Simulation summary

* A-La2O3, complex formed by a La vacancy defect and Si replacing La, charge -1, spin 1/2, about C1 symmetry, nucleus: La with 7 O at 2.35 to 2.99 Å, 4.15 Å from the atom with the most spin: HSE06 (remark: this charge is never the stable one; the isotropic part lacks core polarization) principal ¹³⁹La hyperfine value (smallest in size) -0.94 MHz, principal ¹³⁹La hyperfine value (middle in size) -1.30 MHz, principal ¹³⁹La hyperfine value (largest in size) 6.88 MHz
* ordered Hf0.5Zr0.5O2 (space group Pc), complex formed by N replacing O and La replacing Hf, polar orthorhombic phase, Hf and Zr in alternate (001) planes, charge +1, spin 1/2, on the O site with 2 Hf and 2 Zr at a mean 2.19 Å, about C1 symmetry, nucleus: La with 7 O at 2.27 to 2.77 Å and 1 N at 2.64 Å, part of the defect, 2.64 Å from the atom with the most spin: HSE06 (remark: this charge is never the stable one; the isotropic part lacks core polarization) principal ¹³⁹La hyperfine value (smallest in size) -4.33 MHz, principal ¹³⁹La hyperfine value (middle in size) -9.35 MHz, principal ¹³⁹La hyperfine value (largest in size) -14.5 MHz